Relaxed structures from a DFT study of RuCp2 adsorbed on fluorinated α-Al2O3(0001), with 15.3 bridging F per nm²

They can include metastable forms and reference structures, such as a clean host or a free molecule. Learned potentials proposed many of the starting structures, and made any amorphous part.

A slab (Al42C10F42H10O42Ru), relaxed in r2SCAN+rVV10 with the first 28 atoms held:
147
Lattice="12.5758 0 0 -6.2879 10.891 0 0 0 27" pbc="T T F"
F 10.91 0.639 5
F 1.387 1.123 5.001
F 3.873 1.349 5.001
F 6.419 2.195 5.001
F 9.472 2.679 5
F -0.618 2.905 5
F 1.928 3.751 5
F 4.981 4.235 5
F 7.466 4.461 5
F -2.563 5.307 5
F 0.489 5.791 5
F 2.975 6.017 5
F 5.521 6.863 5
F -4.002 7.347 5
F -1.516 7.573 5
F 1.03 8.419 5.001
F 4.082 8.903 5
F 6.568 9.129 5
F -3.462 9.975 5
F -0.409 10.459 5
F 2.077 10.684 5
Al 5.391 1.038 5.824
Al 0.899 2.593 5.824
Al 8.984 4.149 5.824
Al 4.492 5.705 5.824
Al 0.001 7.261 5.824
Al -4.49 8.817 5.824
Al 3.594 10.373 5.824
Al 2.696 0.518 6.153
Al 10.78 2.075 6.153
Al 6.289 3.631 6.153
Al 1.797 5.186 6.152
Al -2.694 6.742 6.152
Al 5.391 8.298 6.152
Al 0.899 9.854 6.153
O 4.28 0.076 7.066
O 6.779 0.556 7.066
O 9.605 0.924 7.066
O -0.212 1.632 7.066
O 2.287 2.112 7.066
O 5.114 2.48 7.066
O 7.873 3.188 7.066
O 10.371 3.668 7.066
O 0.622 4.036 7.065
O 3.382 4.744 7.065
O 5.88 5.224 7.066
O 8.707 5.592 7.066
O -1.11 6.3 7.066
O 1.388 6.779 7.065
O 4.216 7.148 7.065
O 6.975 7.856 7.066
O -3.103 8.336 7.066
O -0.276 8.704 7.066
O 2.484 9.412 7.066
O 4.982 9.892 7.066
O -4.767 10.259 7.066
Al 0.001 0 7.882
Al 8.085 1.556 7.882
Al 3.594 3.112 7.879
Al -0.897 4.668 7.881
Al 7.187 6.224 7.881
Al 2.696 7.779 7.88
Al -1.796 9.335 7.882
Al 5.391 1.037 8.426
Al 0.899 2.593 8.425
Al 8.984 4.15 8.426
Al 4.493 5.705 8.425
Al 0.001 7.262 8.426
Al -4.49 8.816 8.426
Al 3.594 10.373 8.426
O 8.362 0.113 9.243
O 11.189 0.482 9.243
O 1.112 0.961 9.241
O 3.87 1.669 9.24
O 6.697 2.039 9.243
O 9.197 2.518 9.243
O -0.621 3.224 9.242
O 2.206 3.595 9.238
O 4.707 4.073 9.241
O 7.464 4.78 9.243
O -2.285 5.15 9.244
O 0.213 5.629 9.24
O 2.972 6.337 9.239
O 5.799 6.706 9.242
O 8.299 7.184 9.243
O -1.519 7.892 9.243
O 1.308 8.263 9.241
O 3.808 8.741 9.242
O 6.566 9.447 9.243
O -3.184 9.817 9.242
O -0.684 10.297 9.243
Al 2.696 0.518 10.161
Al 10.78 2.074 10.163
Al 6.289 3.631 10.164
Al 1.797 5.186 10.158
Al -2.693 6.743 10.165
Al 5.391 8.298 10.164
Al 0.899 9.854 10.165
Al 8.085 1.556 10.478
Al 3.593 3.115 10.473
Al -0.897 4.667 10.476
Al 7.188 6.223 10.477
Al 2.696 7.782 10.475
Al -1.795 9.336 10.479
Al -6.287 10.889 10.478
F 7.056 0.402 11.312
F 9.6 1.243 11.312
F -0.484 1.469 11.311
F 2.56 1.96 11.301
F 5.105 2.799 11.313
F 7.598 3.024 11.312
F -1.924 3.512 11.313
F 0.618 4.353 11.308
F 3.109 4.585 11.304
F 6.157 5.069 11.312
F 8.702 5.91 11.312
F -1.38 6.135 11.313
F 1.663 6.625 11.301
F 4.21 7.462 11.31
F 6.701 7.691 11.312
F -2.823 8.18 11.312
F -0.281 9.021 11.312
F 2.21 9.249 11.31
F 5.26 9.735 11.311
F -4.772 10.58 11.311
F -2.281 10.807 11.31
H 0.914 2.449 13.261
H 3.45 5.968 13.497
H 0.749 6.109 13.545
H 3.578 2.287 13.706
C 1.398 2.415 14.224
C 1.399 6.047 14.403
C 2.827 5.977 14.378
C 2.806 2.336 14.458
Ru 2.038 4.181 15.333
C 0.742 2.438 15.493
H -0.323 2.49 15.654
C 3.289 5.921 15.729
C 0.981 6.035 15.769
C 3.019 2.312 15.87
H 4.319 5.868 16.044
H -0.038 6.082 16.119
H 3.975 2.25 16.366
C 1.743 2.374 16.51
C 2.148 5.957 16.588
H 1.567 2.37 17.575
H 2.166 5.934 17.667
